DFT results

formula; system; functional; remark; result
amorphous indium zinc oxide with an atomic In:Zn ratio of 5:1; hydroxyl's O at interstitial H (charge +1); LAK on r²SCAN geometries; "such values missed their lab check; a learned potential made the glass"; "mean abs(C_Q) of ¹⁷O over 8 sites 5.16 MHz; minimum magnitude of the ¹⁷O quadrupolar coupling constant C_Q over 8 sites 4.54 MHz; 8-site maximum of the magnitude of C_Q = eQV_zz/h for O-17 6.79 MHz; SD (1σ) of abs(C_Q) for ¹⁷O over 8 sites 0.84 MHz"
amorphous indium gallium zinc oxide with an atomic ratio of In:Ga:Zn = 2:2:1; hydroxyl's O at interstitial H (charge +1); HSE06 on r²SCAN geometries; "such values missed their lab check; a learned potential made the glass; some sites include a lasting rearrangement of the glass"; "mean abs(C_Q) of ¹⁷O bonded to 2 In and 1 Ga (3 sites) 5.73 MHz; mean abs(C_Q) of ¹⁷O bonded to 2 In and 1 Zn (4 sites) 5.44 MHz; size of the quadrupole coupling C_Q of ¹⁷O (mean over the 3 sites where it's bonded to 3 In) 4.26 MHz; mean abs(C_Q) of ¹⁷O bonded to 1 In and 1 Ga (5 sites) 5.72 MHz; size of the quadrupole coupling C_Q of ¹⁷O (mean over the 4 sites where it's bonded to 1 In, 1 Ga and 1 Zn) 5.63 MHz; mean abs(C_Q) of ¹⁷O bonded to 1 In and 1 Zn (3 sites) 6.27 MHz"
amorphous indium zinc oxide with an atomic In:Zn ratio of 1:5; "O atom (of those within 4 Å) whose 1s level changes most at an O vacancy holding one H (charge -1; with two electrons trapped on metals)"; HSE06 on r²SCAN geometries; "such values missed their lab check; a learned potential made the glass; most sites may ionize in a larger cell; most sites are probably less stable than at charge +1"; "mean abs(C_Q) of ¹⁷O over 5 sites 2.07 MHz; minimum magnitude of the ¹⁷O quadrupolar coupling constant C_Q over 5 sites 1.04 MHz; 5-site maximum of the magnitude of C_Q = eQV_zz/h for O-17 3.49 MHz; SD (1σ) of abs(C_Q) for ¹⁷O over 5 sites 0.93 MHz"
amorphous indium gallium zinc oxide with an atomic ratio of In:Ga:Zn = 2:1:1; O atom (of those within 4 Å) whose 1s level changes most at an O vacancy holding two H (charge 0); HSE06 on r²SCAN geometries; "such values missed their lab check; a learned potential made the glass; some sites include a lasting rearrangement of the glass"; "mean abs(C_Q) of ¹⁷O over 6 sites 2.60 MHz; minimum magnitude of the ¹⁷O quadrupolar coupling constant C_Q over 6 sites 1.58 MHz; 6-site maximum of the magnitude of C_Q = eQV_zz/h for O-17 3.59 MHz; SD (1σ) of abs(C_Q) for ¹⁷O over 6 sites 0.65 MHz"
amorphous InGaZnO₄ generated with a cooling rate of 270 K/ps; O atom (of those within 4 Å) whose 1s level changes most at an O vacancy (charge 0); r²SCAN; "such values missed their lab check; a learned potential made the glass; some sites may ionize in a larger cell; some sites aren't minima in HSE06; some sites include a lasting rearrangement of the glass"; "mean abs(C_Q) of ¹⁷O over 32 sites 3.65 MHz; minimum magnitude of the ¹⁷O quadrupolar coupling constant C_Q over 32 sites 1.28 MHz; 32-site maximum of the magnitude of C_Q = eQV_zz/h for O-17 5.96 MHz; SD (1σ) of abs(C_Q) for ¹⁷O over 32 sites 1.36 MHz; mean abs(C_Q) of ¹⁷O bonded to 2 Ga and 1 Zn (3 sites) 4.49 MHz; size of the quadrupole coupling C_Q of ¹⁷O (mean over the 3 sites where it's bonded to 2 In, 1 Ga and 1 Zn) 2.48 MHz"
amorphous indium gallium zinc oxide with an atomic ratio of In:Ga:Zn = 2:3:1; O atom (of those within 4 Å) whose 1s level changes most at an O vacancy (charge 0); LAK on r²SCAN geometries; "such values missed their lab check; a learned potential made the glass; some sites may ionize in a larger cell"; "mean abs(C_Q) of ¹⁷O over 7 sites 3.84 MHz; minimum magnitude of the ¹⁷O quadrupolar coupling constant C_Q over 7 sites 2.80 MHz; 7-site maximum of the magnitude of C_Q = eQV_zz/h for O-17 5.21 MHz; SD (1σ) of abs(C_Q) for ¹⁷O over 7 sites 0.84 MHz"
am-Ga₂O₃; O atom (of those within 4 Å) whose 1s level changes most at an O vacancy (charge 0); LAK on r²SCAN geometries; "such values missed their lab check; a learned potential made the glass; some sites include a lasting rearrangement of the glass"; "mean abs(C_Q) of ¹⁷O over 17 sites 5.05 MHz; minimum magnitude of the ¹⁷O quadrupolar coupling constant C_Q over 17 sites 3.27 MHz; 17-site maximum of the magnitude of C_Q = eQV_zz/h for O-17 6.92 MHz; SD (1σ) of abs(C_Q) for ¹⁷O over 17 sites 0.96 MHz; size of the quadrupole coupling C_Q of ¹⁷O (mean over the 12 sites where it's bonded to 3 Ga) 5.52 MHz; size of the quadrupole coupling C_Q of ¹⁷O (mean over the 3 sites where it's bonded to 4 Ga) 3.54 MHz"
amorphous In-Ga-Zn oxide (In:Ga:Zn = 1:3:2); O atom (of those within 4 Å) whose 1s level changes most at an O vacancy holding one H (charge +1); HSE06 on r²SCAN geometries; "such values missed their lab check; a learned potential made the glass"; "mean abs(C_Q) of ¹⁷O over 17 sites 4.17 MHz; minimum magnitude of the ¹⁷O quadrupolar coupling constant C_Q over 17 sites 1.38 MHz; 17-site maximum of the magnitude of C_Q = eQV_zz/h for O-17 6.61 MHz; SD (1σ) of abs(C_Q) for ¹⁷O over 17 sites 1.55 MHz; mean abs(C_Q) of ¹⁷O bonded to 2 Ga and 1 Zn (5 sites) 5.11 MHz; size of the quadrupole coupling C_Q of ¹⁷O (mean over the 3 sites where it's bonded to 3 Ga) 5.18 MHz"
amorphous indium zinc oxide with an atomic In:Zn ratio of 1:1; hydroxyl's O at interstitial H (charge +1); HSE06 on r²SCAN geometries; "such values missed their lab check; a learned potential made the glass; some sites aren't minima in HSE06; most sites include a lasting rearrangement of the glass"; "mean abs(C_Q) of ¹⁷O bonded to 1 In and 2 Zn (3 sites) 5.71 MHz; size of the quadrupole coupling C_Q of ¹⁷O (mean over the 3 sites where it's bonded to 3 Zn) 3.87 MHz"
amorphous indium gallium zinc oxide with an atomic ratio of In:Ga:Zn = 4:1:1; O atom (of those within 4 Å) whose 1s level changes most at an O vacancy (charge +2); LAK on r²SCAN geometries; "such values missed their lab check; a learned potential made the glass; some sites include a lasting rearrangement of the glass"; size of the quadrupole coupling C_Q of ¹⁷O (mean over the 3 sites where it's bonded to 3 In) 5.38 MHz
amorphous indium zinc oxide with an atomic In:Zn ratio of 2:1; O atom (of those within 4 Å) whose 1s level changes most at an O vacancy (charge +2); HSE06 on r²SCAN geometries; "such values missed their lab check; a learned potential made the glass; some sites include a lasting rearrangement of the glass"; "mean abs(C_Q) of ¹⁷O over 8 sites 2.64 MHz; minimum magnitude of the ¹⁷O quadrupolar coupling constant C_Q over 8 sites 1.57 MHz; 8-site maximum of the magnitude of C_Q = eQV_zz/h for O-17 5.16 MHz; SD (1σ) of abs(C_Q) for ¹⁷O over 8 sites 1.16 MHz; mean abs(C_Q) of ¹⁷O bonded to 3 In and 1 Zn (3 sites) 2.07 MHz; size of the quadrupole coupling C_Q of ¹⁷O (mean over the 3 sites where it's bonded to 4 In) 2.41 MHz"
amorphous indium gallium zinc oxide with an atomic ratio of In:Ga:Zn = 3:1:2; hydroxyl's O at interstitial H (charge +1); LAK on r²SCAN geometries; "such values missed their lab check; a learned potential made the glass; some sites aren't minima in HSE06; some sites include a lasting rearrangement of the glass"; size of the quadrupole coupling C_Q of ¹⁷O (mean over the 5 sites where it's bonded to 3 In) 5.69 MHz
amorphous gallium zinc oxide with an atomic Ga:Zn ratio of 1:2; O atom (of those within 4 Å) whose 1s level changes most at interstitial H (charge -1); r²SCAN; "such values missed their lab check; a learned potential made the glass; some sites include a lasting rearrangement of the glass; most sites probably have a lower form"; "mean abs(C_Q) of ¹⁷O over 8 sites 4.49 MHz; minimum magnitude of the ¹⁷O quadrupolar coupling constant C_Q over 8 sites 1.36 MHz; 8-site maximum of the magnitude of C_Q = eQV_zz/h for O-17 6.37 MHz; SD (1σ) of abs(C_Q) for ¹⁷O over 8 sites 1.98 MHz"
amorphous gallium zinc oxide with an atomic Ga:Zn ratio of 2:1; "O atom (of those within 4 Å) whose 1s level changes most at an O vacancy holding one H (charge -1; with two electrons trapped on metals)"; r²SCAN; "such values missed their lab check; a learned potential made the glass; some sites include a lasting rearrangement of the glass; most sites are probably less stable than at charge +1"; "mean abs(C_Q) of ¹⁷O over 6 sites 5.39 MHz; minimum magnitude of the ¹⁷O quadrupolar coupling constant C_Q over 6 sites 4.63 MHz; 6-site maximum of the magnitude of C_Q = eQV_zz/h for O-17 6.11 MHz; SD (1σ) of abs(C_Q) for ¹⁷O over 6 sites 0.64 MHz"
amorphous In-Ga oxide (In:Ga = 1:2); O atom (of those within 4 Å) whose 1s level changes most at an O vacancy (charge 0); r²SCAN; "such values missed their lab check; a learned potential made the glass; some sites include a lasting rearrangement of the glass"; "mean abs(C_Q) of ¹⁷O over 9 sites 4.73 MHz; minimum magnitude of the ¹⁷O quadrupolar coupling constant C_Q over 9 sites 2.71 MHz; 9-site maximum of the magnitude of C_Q = eQV_zz/h for O-17 5.99 MHz; SD (1σ) of abs(C_Q) for ¹⁷O over 9 sites 1.07 MHz; mean abs(C_Q) of ¹⁷O bonded to 2 In and 1 Ga (3 sites) 4.80 MHz; mean abs(C_Q) of ¹⁷O bonded to 1 In and 2 Ga (3 sites) 4.55 MHz"
amorphous indium zinc oxide with an atomic In:Zn ratio of 1:3; hydroxyl's O at an O vacancy holding two H (charge +2); r²SCAN; "such values missed their lab check; a learned potential made the glass"; "mean abs(C_Q) of ¹⁷O over 4 sites 5.19 MHz; minimum magnitude of the ¹⁷O quadrupolar coupling constant C_Q over 4 sites 4.10 MHz; 4-site maximum of the magnitude of C_Q = eQV_zz/h for O-17 5.79 MHz; SD (1σ) of abs(C_Q) for ¹⁷O over 4 sites 0.75 MHz"
amorphous indium gallium zinc oxide with an atomic ratio of In:Ga:Zn = 3:1:1; hydroxyl's O at interstitial H (charge +1); HSE06 on r²SCAN geometries; "such values missed their lab check; a learned potential made the glass; some sites include a lasting rearrangement of the glass"; "mean abs(C_Q) of ¹⁷O over 16 sites 5.51 MHz; minimum magnitude of the ¹⁷O quadrupolar coupling constant C_Q over 16 sites 3.58 MHz; 16-site maximum of the magnitude of C_Q = eQV_zz/h for O-17 6.89 MHz; SD (1σ) of abs(C_Q) for ¹⁷O over 16 sites 0.93 MHz"
amorphous indium gallium zinc oxide with an atomic ratio of In:Ga:Zn = 1:1:4; O atom (of those within 4 Å) whose 1s level changes most at an O vacancy holding one H (charge +1); LAK on r²SCAN geometries; "such values missed their lab check; a learned potential made the glass; some sites include a lasting rearrangement of the glass"; "mean abs(C_Q) of ¹⁷O over 12 sites 2.74 MHz; minimum magnitude of the ¹⁷O quadrupolar coupling constant C_Q over 12 sites 1.00 MHz; 12-site maximum of the magnitude of C_Q = eQV_zz/h for O-17 5.19 MHz; SD (1σ) of abs(C_Q) for ¹⁷O over 12 sites 1.32 MHz; mean abs(C_Q) of ¹⁷O bonded to 1 Ga and 3 Zn (3 sites) 2.92 MHz; mean abs(C_Q) of ¹⁷O bonded to 2 In and 2 Zn (3 sites) 2.26 MHz"
amorphous indium gallium oxide with an atomic In:Ga ratio of 3:1; O atom (of those within 4 Å) whose 1s level changes most at an O vacancy (charge +2); LAK on r²SCAN geometries; "such values missed their lab check; a learned potential made the glass; some sites include a lasting rearrangement of the glass"; "mean abs(C_Q) of ¹⁷O over 16 sites 3.44 MHz; minimum magnitude of the ¹⁷O quadrupolar coupling constant C_Q over 16 sites 1.68 MHz; 16-site maximum of the magnitude of C_Q = eQV_zz/h for O-17 5.55 MHz; SD (1σ) of abs(C_Q) for ¹⁷O over 16 sites 1.26 MHz; mean abs(C_Q) of ¹⁷O bonded to 2 In and 1 Ga (5 sites) 4.43 MHz; mean abs(C_Q) of ¹⁷O bonded to 3 In and 1 Ga (4 sites) 2.19 MHz"
amorphous indium gallium zinc oxide with an atomic ratio of In:Ga:Zn = 10:1:1; O atom (of those within 4 Å) whose 1s level changes most at an O vacancy (charge 0); HSE06 on r²SCAN geometries; "such values missed their lab check; a learned potential made the glass; most sites may ionize in a larger cell; some sites include a lasting rearrangement of the glass"; "mean abs(C_Q) of ¹⁷O over 14 sites 3.30 MHz; minimum magnitude of the ¹⁷O quadrupolar coupling constant C_Q over 14 sites 1.13 MHz; 14-site maximum of the magnitude of C_Q = eQV_zz/h for O-17 6.25 MHz; SD (1σ) of abs(C_Q) for ¹⁷O over 14 sites 1.68 MHz; mean abs(C_Q) of ¹⁷O bonded to 2 In and 1 Ga (3 sites) 4.87 MHz; size of the quadrupole coupling C_Q of ¹⁷O (mean over the 5 sites where it's bonded to 4 In) 2.27 MHz"
amorphous In-Ga oxide (In:Ga = 2:1); O atom (of those within 4 Å) whose 1s level changes most at an O vacancy (charge +2); LAK on r²SCAN geometries; "such values missed their lab check; a learned potential made the glass; some sites aren't minima in HSE06; some sites include a lasting rearrangement of the glass"; "mean abs(C_Q) of ¹⁷O over 7 sites 3.64 MHz; minimum magnitude of the ¹⁷O quadrupolar coupling constant C_Q over 7 sites 2.37 MHz; 7-site maximum of the magnitude of C_Q = eQV_zz/h for O-17 5.54 MHz; SD (1σ) of abs(C_Q) for ¹⁷O over 7 sites 1.20 MHz"
amorphous gallium zinc oxide with an atomic Ga:Zn ratio of 1:5; O atom (of those within 4 Å) whose 1s level changes most at an O vacancy (charge 0); LAK on r²SCAN geometries; "such values missed their lab check; a learned potential made the glass"; "mean abs(C_Q) of ¹⁷O over 8 sites 3.31 MHz; minimum magnitude of the ¹⁷O quadrupolar coupling constant C_Q over 8 sites 2.08 MHz; 8-site maximum of the magnitude of C_Q = eQV_zz/h for O-17 4.13 MHz; SD (1σ) of abs(C_Q) for ¹⁷O over 8 sites 0.63 MHz"
am-In₂O₃; O atom (of those within 4 Å) whose 1s level changes most at an O vacancy holding one H (charge +1); r²SCAN; "such values missed their lab check; a learned potential made the glass; some sites include a lasting rearrangement of the glass"; "mean abs(C_Q) of ¹⁷O over 12 sites 4.00 MHz; minimum magnitude of the ¹⁷O quadrupolar coupling constant C_Q over 12 sites 1.59 MHz; 12-site maximum of the magnitude of C_Q = eQV_zz/h for O-17 5.99 MHz; SD (1σ) of abs(C_Q) for ¹⁷O over 12 sites 1.49 MHz; size of the quadrupole coupling C_Q of ¹⁷O (mean over the 7 sites where it's bonded to 3 In) 5.10 MHz; size of the quadrupole coupling C_Q of ¹⁷O (mean over the 5 sites where it's bonded to 4 In) 2.45 MHz"
amorphous indium gallium zinc oxide with an atomic ratio of In:Ga:Zn = 1:3:6; hydroxyl's O at an O vacancy holding two H (charge +2); r²SCAN; "such values missed their lab check; a learned potential made the glass; some sites aren't minima in HSE06; some sites include a lasting rearrangement of the glass"; "mean abs(C_Q) of ¹⁷O over 4 sites 6.07 MHz; minimum magnitude of the ¹⁷O quadrupolar coupling constant C_Q over 4 sites 4.34 MHz; 4-site maximum of the magnitude of C_Q = eQV_zz/h for O-17 7.38 MHz; SD (1σ) of abs(C_Q) for ¹⁷O over 4 sites 1.39 MHz"
amorphous indium gallium zinc oxide with an atomic ratio of In:Ga:Zn = 5:1:3; "O atom (of those within 4 Å) whose 1s level changes most at an O vacancy holding one H (charge -1; with two electrons trapped on metals)"; HSE06 on r²SCAN geometries; "such values missed their lab check; a learned potential made the glass; most sites may ionize in a larger cell; most sites are probably less stable than at charge +1"; "mean abs(C_Q) of ¹⁷O over 6 sites 3.64 MHz; minimum magnitude of the ¹⁷O quadrupolar coupling constant C_Q over 6 sites 2.41 MHz; 6-site maximum of the magnitude of C_Q = eQV_zz/h for O-17 5.26 MHz; SD (1σ) of abs(C_Q) for ¹⁷O over 6 sites 1.27 MHz"
amorphous In-Ga-Zn oxide (In:Ga:Zn = 1:2:1); "hydroxyl's O at interstitial H (charge -1; with two electrons trapped on metals)"; LAK on r²SCAN geometries; "such values missed their lab check; a learned potential made the glass; some sites may ionize in a larger cell; most sites include a lasting rearrangement of the glass; most sites are probably less stable than at charge +1"; "mean abs(C_Q) of ¹⁷O over 16 sites 5.86 MHz; minimum magnitude of the ¹⁷O quadrupolar coupling constant C_Q over 16 sites 3.64 MHz; 16-site maximum of the magnitude of C_Q = eQV_zz/h for O-17 7.56 MHz; SD (1σ) of abs(C_Q) for ¹⁷O over 16 sites 1.13 MHz; mean abs(C_Q) of ¹⁷O bonded to 1 Ga and 1 Zn (3 sites) 6.55 MHz; mean abs(C_Q) of ¹⁷O bonded to 1 In and 1 Ga (5 sites) 5.53 MHz"
amorphous In-Zn oxide (In:Zn = 1:2); O atom (of those within 4 Å) whose 1s level changes most at an O vacancy (charge +2); LAK on r²SCAN geometries; "such values missed their lab check; a learned potential made the glass; some sites aren't minima in HSE06; some sites include a lasting rearrangement of the glass"; "mean abs(C_Q) of ¹⁷O over 8 sites 3.32 MHz; minimum magnitude of the ¹⁷O quadrupolar coupling constant C_Q over 8 sites 1.46 MHz; 8-site maximum of the magnitude of C_Q = eQV_zz/h for O-17 5.06 MHz; SD (1σ) of abs(C_Q) for ¹⁷O over 8 sites 1.20 MHz"
amorphous In-Ga-Zn oxide (In:Ga:Zn = 2:1:2); O atom (of those within 4 Å) whose 1s level changes most at an O vacancy holding one H (charge +1); HSE06 on r²SCAN geometries; "such values missed their lab check; a learned potential made the glass; some sites include a lasting rearrangement of the glass"; "mean abs(C_Q) of ¹⁷O over 12 sites 3.23 MHz; minimum magnitude of the ¹⁷O quadrupolar coupling constant C_Q over 12 sites 1.59 MHz; 12-site maximum of the magnitude of C_Q = eQV_zz/h for O-17 6.26 MHz; SD (1σ) of abs(C_Q) for ¹⁷O over 12 sites 1.34 MHz"
amorphous indium gallium zinc oxide with an atomic ratio of In:Ga:Zn = 4:2:3; "hydroxyl's O at interstitial H (charge -1; with two electrons trapped on metals)"; LAK on r²SCAN geometries; "such values missed their lab check; a learned potential made the glass; most sites may ionize in a larger cell; some sites include a lasting rearrangement of the glass; most sites are probably less stable than at charge +1"; "mean abs(C_Q) of ¹⁷O bonded to 2 In and 1 Zn (5 sites) 5.41 MHz; size of the quadrupole coupling C_Q of ¹⁷O (mean over the 3 sites where it's bonded to 3 In) 5.43 MHz; mean abs(C_Q) of ¹⁷O bonded to 1 In and 2 Zn (4 sites) 5.59 MHz"
amorphous indium gallium oxide with an atomic In:Ga ratio of 1:5; "hydroxyl's O at interstitial H (charge -1; with two electrons trapped on metals)"; HSE06 on r²SCAN geometries; "such values missed their lab check; a learned potential made the glass; some sites include a lasting rearrangement of the glass; most sites are probably less stable than at charge +1"; "mean abs(C_Q) of ¹⁷O over 8 sites 5.82 MHz; minimum magnitude of the ¹⁷O quadrupolar coupling constant C_Q over 8 sites 3.92 MHz; 8-site maximum of the magnitude of C_Q = eQV_zz/h for O-17 6.83 MHz; SD (1σ) of abs(C_Q) for ¹⁷O over 8 sites 0.98 MHz"
amorphous gallium zinc oxide with an atomic Ga:Zn ratio of 1:1; O atom (of those within 4 Å) whose 1s level changes most at an O vacancy (charge 0); r²SCAN; "such values missed their lab check; a learned potential made the glass"; "mean abs(C_Q) of ¹⁷O over 8 sites 4.39 MHz; minimum magnitude of the ¹⁷O quadrupolar coupling constant C_Q over 8 sites 2.66 MHz; 8-site maximum of the magnitude of C_Q = eQV_zz/h for O-17 6.36 MHz; SD (1σ) of abs(C_Q) for ¹⁷O over 8 sites 1.28 MHz"